Computed values

F-terminated Si(111), reaction H2(g) + F* → H* + HF(g) (exchange with a surface group; the two bonds swap partners) at a surface Si atom, 1.15 nm² cell by r²SCAN+rVV10 => TS distance between the H and Si atoms that become bonded 1.69 angstrom, TS distance between the H and F atoms that become bonded 1.22 angstrom, R(H-H) in the transition-state geometry, bond broken 0.97 angstrom, R(Si-F) in the transition-state geometry, bond broken 1.98 angstrom, lower bound on the TS imaginary frequency 1084 cm^-1
otherwise clean Si(001)-(2×1) with one Ge substituent in the nearest equivalent top site unbonded to the site, reaction SiH2* → SiH* + H* (decomposition of an adsorbed fragment; the group's H moves to a surface Si atom that is bonded to its site) bridging neighbouring atoms of two dimers in one row (Si and Si), 2.36 nm² cell by r²SCAN+rVV10 (remark: the reference surface relaxed to a lower form) => TS distance between the H and Si atoms that become bonded 1.73 angstrom, R(Si-H) in the transition-state geometry, bond broken 1.80 angstrom, lower bound on the TS imaginary frequency 539 cm^-1
a-Al$_2$O$_3$ with an OH site density of 7.2 sites/nm², reaction O-H* + Si3H8 → O-SiH2(SiH3)* + SiH4, 1.11 nm² cell by r²SCAN+rVV10 (remark: one patch of a glass that a learned potential made; other bonds change too; the slab has a lower form) => H–Si separation at the saddle point for the bond that forms 2.24 angstrom, Si–O separation at the saddle point for the bond that forms 1.75 angstrom, O–H separation at the saddle point for the bond that breaks 1.01 angstrom, interatomic Si–Si distance at the TS for a bond that breaks 2.86 angstrom, lower bound on the imaginary frequency of the transition state 163 cm^-1
Cl-covered Si$_{0.75}$Ge$_{0.25}$(001)-(2×1) under −1.0% epitaxial strain, commensurate with Si, reaction H2(g) + Cl* → H* + HCl(g) (exchange with a surface group; the two bonds swap partners) at a surface Si atom, 2.36 nm² cell by r²SCAN+rVV10 (remark: one random arrangement of the alloy) => TS distance between the H and Si atoms that become bonded 1.70 angstrom, TS distance between the H and Cl atoms that become bonded 1.76 angstrom, R(H-H) in the transition-state geometry, bond broken 0.89 angstrom, R(Si-Cl) in the transition-state geometry, bond broken 2.62 angstrom, lower bound on the TS imaginary frequency 670 cm^-1
a-SiO$_2$ with an OH site density of 4.1 sites/nm², reaction O-H* + Si3H8 → O-SiH2(SiH3)* + SiH4, 1.45 nm² cell by r²SCAN+rVV10 (remark: one patch of a glass that a learned potential made; the slab has a lower form) => H–Si separation at the saddle point for the bond that forms 2.13 angstrom, Si–O separation at the saddle point for the bond that forms 1.84 angstrom, O–H separation at the saddle point for the bond that breaks 1.04 angstrom, interatomic Si–Si distance at the TS for a bond that breaks 2.78 angstrom, lower bound on the imaginary frequency of the transition state 374 cm^-1
otherwise H-covered 4H-SiC(000-1) with bilayer steps, reaction CH3* → CH2* + H* (decomposition of an adsorbed fragment; the group's H moves to a surface Si atom that is two bonds from its site) at two neighbouring atoms of a step's edge (Si-CH3 and bare Si), 2.62 nm² cell by r²SCAN+rVV10 => TS distance between the H and Si atoms that become bonded 1.71 angstrom, R(C-H) in the transition-state geometry, bond broken 1.64 angstrom, lower bound on the TS imaginary frequency 1511 cm^-1